{"formula": "Ta2Nb2CN3", "sg": "Cm", "case": "-3% uniaxial strain along [100]", "xc": "DFT-LDA", "density of states within about 0.2 eV of the Fermi level [states/eV per atom]": 0.321}